First-principles data

chalcopyrite As2BeSi, hydrogen in an interstitial position (H_{i}) by r²SCAN with HSE06 band edges -> (+/−) thermodynamic transition level above the valence band edge 0.84 eV, (+/−) thermodynamic transition level below the conduction band edge 0.81 eV
monoclinic FeSO3·3H2O (space group No. 14) by r²SCAN+U+rVV10 -> χ (monolayer) 0.99 eV, out-of-plane distance between a layer's outermost nuclei 7.27 Å, bulk interlayer spacing 7.00 Å, shortest interatomic distance between layers 1.69 Å
orthorhombic P2S7Zr (space group No. 70), neutral sulfur vacancy (VS), S-rich environment, lattice site 32h, frac. coords 0.09 0.34 0.73 by r²SCAN+rVV10 -> E_f 1.21 eV
MgZnTe2 (space group I-42d), V on Mg's site by r²SCAN+rVV10 with HSE06 band edges -> (+/0) thermodynamic transition level above the valence band edge 1.04 eV, (+/0) thermodynamic transition level below the conduction band edge 1.75 eV, (0/−) thermodynamic transition level above the valence band edge 2.49 eV, (0/−) thermodynamic transition level below the conduction band edge 0.30 eV
Ba2La2CoTe2O12 (space group R-3), (01-15) surface, ending in LaO2 over Ba by r²SCAN+U -> energy of occupied surface states above the valence band maximum 0.17 eV, energy separation of unfilled surface states below the conduction-band bottom 1.47 eV, isotropic part of the surface stress tensor (positive for tension) 1.1 N/m
orthorhombic CuRb2Se4Ta (space group No. 70), fluorine at the selenium position (FSe) by r²SCAN+rVV10 with HSE06 band edges -> emission linewidth at 300 K for hole capture by the 0 charge state 0.43 eV
orthorhombic LiCl·H2O (space group No. 63), nitrogen at the oxygen position (NO) by r²SCAN with HSE06 band edges (remark: further charges may be stable) -> emission FWHM at 300 K for electron capture in charge state 0 0.78 eV
orthorhombic Na2Se3 (space group No. 62), phosphorus at the selenium position (PSe), 4c (0.38, 0.25, 0.2) by r²SCAN with HSE06 band edges -> (+/0) thermodynamic transition level above the valence band edge 0.25 eV, (+/0) thermodynamic transition level below the conduction band edge 1.14 eV, (0/−) thermodynamic transition level above the valence band edge 1.25 eV, (0/−) thermodynamic transition level below the conduction band edge 0.15 eV